Relaxed structures from a DFT study of the P vacancy at the P core of the perfect 60° dislocation in InP (F-43m)

They can include metastable forms and reference structures, such as a clean host or a free molecule. Learned potentials proposed many of the starting structures, and made any amorphous part.

The defect in the dipole's cell (In288P287, charge +1), relaxed in r2SCAN:
575
Lattice="19.6787 -20.5315 -0.9592 23.5939 20.5315 0.4259 0 0 16.707" pbc="T T T"
P 23.937 -3.849 -0.059
In 19.061 -2.981 -0.066
In 26.348 -2.989 -0.053
P 16.714 -3.88 0.041
P 21.716 -7.259 0.126
P 29.091 -7.194 0.14
In 24.122 -6.41 0.093
P 31.574 -3.57 0.093
P 21.514 -17.535 0.209
In 23.971 -16.662 0.202
P 24.135 -14.094 0.223
In 26.58 -13.263 0.229
P 26.642 -10.675 0.193
In 21.78 -9.821 0.201
In 29.076 -9.808 0.219
In 16.914 -6.422 0.211
In 31.517 -6.227 0.194
P 11.411 -0.62 0.182
In 16.806 -16.684 0.269
P 16.949 -14.129 0.338
In 19.344 -13.246 0.262
P 19.381 -10.688 0.261
In 14.621 -9.855 0.401
P 14.554 -7.318 0.404
In 12.019 -3.067 0.393
In 34.202 -2.89 0.409
P 12.239 -10.703 0.54
In 9.819 -6.601 0.638
P 42.14 -0.469 0.584
In 37.466 0.437 0.616
P 34.99 -0.41 0.695
P 7.41 -7.327 0.761
P 9.788 -4.116 0.813
P 37.998 2.958 0.77
In 5.342 -2.933 0.93
In 33.448 4.069 0.942
In 35.854 7.309 0.893
P 33.439 6.576 1.003
P 5.996 -0.446 1.114
In 1.321 0.463 1.104
P 31.091 3.186 1.072
In 31.012 10.689 1.104
P 9.17 2.855 1.191
In 28.657 7.356 1.174
P 28.617 9.879 1.206
In 8.525 0.31 1.261
In 11.725 3.551 1.26
P 11.765 6.214 1.268
P 26.309 6.423 1.304
In 14.17 7.195 1.318
P 14.203 9.812 1.261
P 21.482 9.807 1.342
In 16.639 10.665 1.326
In 23.88 10.69 1.307
P 16.723 13.25 1.328
P 23.947 13.246 1.345
In 26.34 14.151 1.296
In 26.445 3.879 1.357
P 19.107 6.381 1.384
In 21.514 7.247 1.371
In 19.17 14.09 1.368
P 19.4 16.652 1.434
P 26.535 16.698 1.392
In 21.859 17.544 1.438
P 14.884 -0.58 1.466
P 16.84 2.942 1.451
P 24.103 2.958 1.469
In 19.256 3.819 1.477
In 17.259 0.394 1.622
P 22.157 -0.466 1.725
P 29.32 -0.419 1.715
In 24.524 0.427 1.712
P 20.288 -3.854 2.042
In 22.671 -2.991 2.004
In 31.418 0.864 2.036
P 27.681 -3.805 2.071
In 15.549 -3.005 2.126
In 30.122 -2.894 2.119
P 25.376 -7.246 2.193
In 20.496 -6.407 2.209
In 27.799 -6.383 2.21
P 17.933 -17.572 2.349
In 20.353 -16.663 2.303
P 20.522 -14.103 2.345
In 22.939 -13.235 2.311
P 22.992 -10.669 2.29
P 30.276 -10.733 2.32
In 25.413 -9.822 2.274
P 18.116 -7.281 2.295
P 32.729 -7.166 2.305
In 15.805 -13.24 2.437
In 18.193 -9.832 2.354
P 15.809 -10.699 2.474
In 13.358 -6.508 2.5
In 35.201 -6.391 2.453
P 13.237 -3.945 2.453
P 35.391 -3.812 2.503
In 11.044 -9.898 2.645
In 37.909 -2.993 2.567
P 11.002 -7.382 2.721
P 38.563 -0.486 2.695
In 41.017 0.43 2.676
In 34.048 0.686 2.83
In 6.297 -6.406 2.859
In 8.796 -2.988 2.88
In 36.948 3.923 2.871
P 6.424 -3.874 2.983
P 34.555 3.168 3.009
P 37.01 6.451 2.964
In 32.257 7.381 3.107
P 9.845 -0.704 3.182
P 2.448 -0.429 3.192
In 4.921 0.459 3.221
P 5.478 2.991 3.247
In 29.914 4.055 3.169
P 29.866 6.563 3.25
P 32.217 9.895 3.178
In 7.991 3.791 3.278
P 8.098 6.377 3.284
In 10.558 7.178 3.329
In 13.001 10.741 3.332
In 27.448 10.739 3.306
P 13.076 2.803 3.436
P 15.432 6.351 3.43
In 25.113 7.285 3.396
P 17.853 9.796 3.42
P 25.071 9.835 3.388
In 20.276 10.659 3.431
P 27.495 13.278 3.368
In 22.777 14.11 3.442
In 13.894 0.39 3.543
P 27.644 3.012 3.45
In 15.547 3.775 3.514
In 22.895 3.841 3.545
P 22.733 6.395 3.461
In 17.865 7.22 3.463
P 20.36 13.225 3.453
P 23.008 16.667 3.519
In 25.43 17.59 3.495
P 20.512 2.964 3.582
P 18.531 -0.466 3.76
P 25.756 -0.472 3.834
In 20.914 0.424 3.777
In 28.074 0.5 3.764
P 23.936 -3.849 4.117
In 19.077 -2.978 4.115
In 26.348 -2.99 4.123
P 16.734 -3.897 4.219
P 21.716 -7.259 4.303
P 29.092 -7.193 4.315
In 24.123 -6.411 4.27
P 31.576 -3.569 4.269
P 21.513 -17.534 4.385
In 16.806 -16.683 4.446
In 23.97 -16.659 4.374
P 24.135 -14.091 4.4
In 26.58 -13.259 4.407
In 19.344 -13.245 4.439
P 19.381 -10.687 4.439
P 26.642 -10.672 4.37
In 21.781 -9.821 4.378
In 29.076 -9.807 4.394
In 16.919 -6.445 4.387
In 31.518 -6.227 4.37
P 16.949 -14.128 4.514
In 14.623 -9.858 4.573
P 14.553 -7.32 4.583
In 12.087 -3.546 4.625
In 34.205 -2.893 4.585
P 12.241 -10.706 4.713
In 9.803 -6.592 4.827
P 42.138 -0.466 4.76
In 37.475 0.437 4.792
P 7.399 -7.315 4.94
P 35.004 -0.416 4.871
P 37.999 2.959 4.946
P 9.715 -4.067 4.971
In 5.378 -2.92 5.082
In 33.446 4.071 5.119
In 35.855 7.307 5.067
In 8.691 0.288 5.171
P 31.088 3.19 5.244
P 33.438 6.577 5.179
P 6.114 -0.446 5.284
In 1.318 0.464 5.281
In 31.016 10.695 5.281
P 9.204 2.858 5.367
P 11.767 6.257 5.439
In 28.66 7.36 5.352
P 14.206 9.821 5.435
P 28.62 9.886 5.383
In 11.741 3.627 5.511
In 26.448 3.882 5.533
P 26.311 6.426 5.48
In 14.183 7.209 5.508
In 21.517 7.25 5.546
P 21.485 9.811 5.518
In 16.643 10.67 5.503
In 23.884 10.694 5.482
P 16.724 13.254 5.504
P 23.956 13.251 5.52
In 19.172 14.092 5.543
In 26.35 14.158 5.468
P 16.849 2.947 5.633
P 24.106 2.96 5.646
P 19.11 6.384 5.562
P 19.4 16.655 5.611
P 26.563 16.706 5.563
In 21.86 17.546 5.614
P 14.891 -0.571 5.728
In 19.266 3.823 5.653
In 17.283 0.408 5.812
P 22.159 -0.465 5.899
P 29.318 -0.42 5.889
In 24.526 0.429 5.888
P 20.29 -3.853 6.224
P 27.681 -3.804 6.247
In 22.674 -2.99 6.182
In 31.423 0.858 6.18
In 15.536 -3.055 6.286
In 30.122 -2.894 6.295
P 25.377 -7.245 6.37
In 20.497 -6.407 6.385
In 27.799 -6.383 6.387
P 17.934 -17.571 6.525
In 20.353 -16.661 6.479
P 20.522 -14.102 6.522
In 22.938 -13.235 6.488
P 22.992 -10.668 6.467
P 30.276 -10.724 6.497
In 18.193 -9.832 6.533
In 25.414 -9.821 6.451
P 18.117 -7.281 6.478
P 32.73 -7.163 6.482
In 15.804 -13.24 6.612
In 35.203 -6.389 6.63
P 15.808 -10.698 6.651
In 13.381 -6.546 6.716
P 35.39 -3.81 6.682
In 37.909 -2.992 6.743
In 11.042 -9.904 6.815
P 13.265 -4.002 6.759
P 11.008 -7.388 6.887
P 38.562 -0.484 6.876
In 41.016 0.431 6.854
In 34.044 0.683 6.994
In 36.946 3.923 7.047
In 6.281 -6.428 7.054
P 37.009 6.451 7.14
P 6.375 -3.893 7.168
In 8.764 -3.126 7.152
P 34.554 3.165 7.183
In 29.915 4.05 7.348
In 32.256 7.38 7.283
P 9.553 -0.695 7.425
P 2.476 -0.428 7.351
In 4.96 0.458 7.364
P 5.477 2.993 7.419
In 7.984 3.782 7.439
P 29.866 6.559 7.426
P 32.214 9.894 7.354
P 8.101 6.372 7.455
In 10.557 7.19 7.516
In 13.003 10.745 7.509
In 27.444 10.732 7.485
P 27.481 13.27 7.548
P 13.138 2.861 7.591
P 27.644 3.012 7.627
P 15.453 6.376 7.609
P 22.733 6.396 7.637
In 17.877 7.24 7.642
In 25.112 7.283 7.572
P 17.863 9.813 7.597
P 25.067 9.833 7.564
In 20.284 10.669 7.608
P 20.366 13.234 7.628
In 22.784 14.116 7.615
In 13.575 0.302 7.722
In 15.559 3.797 7.695
In 22.896 3.843 7.722
P 23.017 16.672 7.69
In 25.441 17.593 7.659
P 20.514 2.966 7.76
P 18.536 -0.461 7.944
In 28.079 0.502 7.94
P 25.761 -0.471 8.01
In 20.917 0.426 7.95
P 23.938 -3.848 8.295
In 19.067 -2.978 8.293
In 26.35 -2.989 8.3
In 24.123 -6.41 8.447
P 16.724 -3.885 8.408
P 31.575 -3.568 8.446
In 23.971 -16.66 8.549
P 26.643 -10.674 8.545
P 21.717 -7.258 8.48
P 29.091 -7.19 8.493
In 31.518 -6.225 8.547
P 21.515 -17.534 8.559
In 16.805 -16.683 8.622
P 24.136 -14.092 8.575
In 26.581 -13.262 8.579
In 19.344 -13.245 8.616
P 19.381 -10.688 8.617
In 21.781 -9.82 8.554
In 29.076 -9.803 8.572
In 16.921 -6.43 8.569
P 11.431 -0.655 8.595
P 16.948 -14.128 8.691
In 14.627 -9.872 8.759
P 14.571 -7.339 8.789
In 12.045 -3.096 8.846
In 34.202 -2.889 8.762
P 12.239 -10.706 8.887
P 42.15 -0.466 8.93
In 9.819 -6.621 9.004
P 34.988 -0.409 9.047
In 37.465 0.438 8.969
P 7.406 -7.329 9.12
P 37.997 2.959 9.122
P 9.793 -4.132 9.178
In 35.854 7.307 9.243
In 5.352 -2.929 9.28
In 33.447 4.068 9.294
In 1.335 0.462 9.441
P 31.09 3.184 9.424
P 33.438 6.575 9.355
P 6.051 -0.446 9.479
In 8.571 0.403 9.49
P 9.211 2.912 9.545
In 28.657 7.355 9.528
In 31.011 10.686 9.461
P 11.771 6.265 9.616
P 14.208 9.83 9.613
P 28.615 9.879 9.56
In 26.343 14.155 9.65
In 11.783 3.626 9.655
In 26.446 3.88 9.71
P 19.117 6.394 9.739
P 26.309 6.424 9.657
In 14.186 7.218 9.68
In 21.522 7.255 9.724
P 21.486 9.815 9.695
In 16.646 10.676 9.68
In 23.885 10.695 9.66
P 16.727 13.258 9.68
P 23.95 13.251 9.698
In 19.175 14.095 9.719
P 26.543 16.703 9.743
P 16.861 2.964 9.807
P 24.105 2.96 9.823
In 19.27 3.833 9.832
P 19.405 16.657 9.785
In 21.865 17.547 9.785
P 14.943 -0.548 9.854
In 17.282 0.42 9.999
P 22.16 -0.464 10.074
P 29.319 -0.419 10.069
In 24.526 0.428 10.062
P 20.289 -3.852 10.4
P 27.681 -3.804 10.425
In 22.671 -2.989 10.358
In 31.417 0.863 10.39
P 25.377 -7.246 10.547
In 15.507 -3.01 10.475
In 30.122 -2.894 10.473
P 22.992 -10.668 10.644
In 25.415 -9.822 10.628
In 20.497 -6.405 10.564
In 27.8 -6.383 10.566
P 17.933 -17.571 10.701
In 20.352 -16.663 10.653
P 20.522 -14.103 10.698
In 22.939 -13.234 10.664
P 30.276 -10.72 10.674
In 18.193 -9.829 10.71
P 18.118 -7.279 10.657
P 32.731 -7.16 10.659
In 15.806 -13.245 10.793
P 15.812 -10.706 10.835
In 35.204 -6.387 10.806
In 13.359 -6.491 10.877
P 13.233 -3.968 10.886
P 35.393 -3.808 10.856
In 37.912 -2.992 10.918
In 11.046 -9.911 10.997
P 38.565 -0.484 11.046
In 41.019 0.43 11.022
P 11.012 -7.401 11.071
In 6.281 -6.436 11.228
In 34.048 0.686 11.184
In 36.948 3.923 11.225
In 8.764 -3.156 11.291
P 37.009 6.451 11.316
P 6.369 -3.902 11.351
P 34.554 3.168 11.362
P 2.448 -0.427 11.535
In 29.913 4.052 11.522
In 32.255 7.376 11.46
P 32.216 9.889 11.531
P 9.526 -0.715 11.621
In 4.917 0.465 11.561
P 5.475 2.995 11.597
In 7.981 3.801 11.63
P 8.101 6.385 11.635
P 29.864 6.559 11.603
In 10.561 7.195 11.69
In 25.114 7.283 11.75
P 25.067 9.832 11.742
In 13.003 10.748 11.687
In 27.443 10.729 11.662
P 27.479 13.266 11.725
In 13.55 0.272 11.799
P 13.136 2.85 11.754
P 27.643 3.011 11.804
P 15.451 6.376 11.782
P 22.735 6.397 11.815
In 17.875 7.24 11.817
P 17.862 9.813 11.774
In 20.283 10.669 11.785
P 20.362 13.233 11.806
In 22.779 14.115 11.794
In 25.428 17.592 11.843
P 20.517 2.969 11.937
In 15.552 3.793 11.861
In 22.898 3.844 11.9
P 23.007 16.67 11.869
P 18.555 -0.456 12.119
In 20.927 0.429 12.132
In 28.072 0.499 12.118
P 25.753 -0.472 12.188
P 23.935 -3.848 12.472
In 19.062 -2.974 12.467
In 26.347 -2.989 12.477
In 24.122 -6.41 12.624
P 16.722 -3.882 12.576
P 31.577 -3.568 12.624
P 21.511 -17.534 12.736
In 23.967 -16.656 12.726
P 26.643 -10.672 12.724
In 21.78 -9.821 12.732
P 21.716 -7.259 12.658
P 29.092 -7.193 12.672
In 16.912 -6.423 12.742
In 31.519 -6.226 12.725
In 16.807 -16.685 12.801
P 24.135 -14.089 12.752
In 26.581 -13.259 12.761
In 19.344 -13.246 12.793
P 19.38 -10.687 12.795
In 29.078 -9.807 12.753
P 11.416 -0.63 12.768
P 16.949 -14.13 12.871
In 14.623 -9.857 12.931
P 14.558 -7.326 12.943
In 34.207 -2.892 12.939
In 12.056 -3.081 12.986
P 12.242 -10.71 13.068
P 42.133 -0.466 13.109
In 37.477 0.437 13.145
In 9.819 -6.609 13.176
P 35.006 -0.416 13.224
P 7.407 -7.329 13.296
P 9.799 -4.121 13.341
P 37.999 2.959 13.3
In 35.855 7.304 13.422
In 5.347 -2.932 13.459
In 33.446 4.069 13.472
P 33.438 6.575 13.533
In 1.31 0.465 13.624
P 31.087 3.187 13.598
In 31.013 10.686 13.636
P 6.031 -0.447 13.656
In 8.559 0.383 13.691
P 9.203 2.898 13.722
In 28.657 7.354 13.707
P 28.616 9.877 13.738
In 11.773 3.621 13.805
P 11.768 6.261 13.789
P 26.309 6.423 13.835
P 14.207 9.827 13.79
In 23.882 10.693 13.837
In 26.341 14.152 13.826
In 26.446 3.879 13.888
P 19.114 6.392 13.914
In 14.183 7.213 13.853
In 21.519 7.253 13.9
P 21.484 9.813 13.872
In 16.643 10.674 13.856
P 23.948 13.249 13.875
P 16.724 13.257 13.858
In 19.171 14.094 13.897
P 26.537 16.701 13.921
P 14.94 -0.555 13.991
P 16.855 2.962 13.979
P 24.104 2.959 14.001
In 19.265 3.83 14.005
P 19.399 16.656 13.964
In 21.858 17.546 13.965
P 29.317 -0.42 14.243
In 17.272 0.417 14.156
In 24.526 0.428 14.245
P 22.159 -0.464 14.259
In 22.67 -2.989 14.535
In 31.423 0.856 14.534
P 20.287 -3.852 14.574
P 27.68 -3.805 14.601
In 15.505 -3.004 14.637
In 30.121 -2.895 14.649
P 25.376 -7.246 14.724
In 20.493 -6.405 14.739
In 27.799 -6.383 14.742
In 20.354 -16.664 14.833
In 22.939 -13.236 14.842
P 22.992 -10.669 14.821
In 25.414 -9.821 14.805
P 18.112 -7.276 14.831
P 32.729 -7.166 14.837
P 17.935 -17.573 14.88
P 20.523 -14.105 14.875
P 30.277 -10.735 14.855
In 18.19 -9.827 14.887
In 15.804 -13.239 14.969
P 15.807 -10.698 15.009
In 13.357 -6.488 15.035
In 35.201 -6.391 14.985
P 13.232 -3.967 15.041
P 35.39 -3.811 15.037
In 37.909 -2.993 15.098
In 11.045 -9.907 15.171
P 11.011 -7.397 15.245
P 38.563 -0.486 15.229
In 41.017 0.428 15.209
In 34.045 0.682 15.348
In 6.279 -6.437 15.4
In 36.946 3.923 15.402
P 6.365 -3.905 15.528
In 8.762 -3.16 15.454
P 34.553 3.165 15.538
P 37.009 6.451 15.496
In 32.255 7.377 15.637
P 2.433 -0.428 15.71
In 4.896 0.469 15.731
In 29.915 4.048 15.702
P 32.216 9.889 15.708
P 9.481 -0.714 15.831
P 5.466 2.995 15.772
In 7.976 3.786 15.809
P 8.098 6.374 15.813
P 29.866 6.556 15.781
In 27.441 10.728 15.838
In 13.505 0.286 15.88
P 13.127 2.857 15.917
In 10.562 7.173 15.873
In 25.11 7.28 15.927
P 25.064 9.829 15.919
In 13.001 10.74 15.865
P 27.477 13.264 15.902
P 27.643 3.011 15.982
In 15.548 3.788 16.032
P 15.448 6.37 15.958
P 22.73 6.393 15.992
In 17.872 7.236 15.992
P 17.859 9.809 15.95
In 20.28 10.666 15.962
P 20.361 13.23 15.983
In 22.778 14.112 15.972
P 23.005 16.668 16.047
In 25.425 17.59 16.021
P 20.509 2.964 16.114
In 22.892 3.84 16.077
P 18.535 -0.465 16.289
In 20.913 0.425 16.312
In 28.078 0.501 16.296
P 25.759 -0.472 16.366
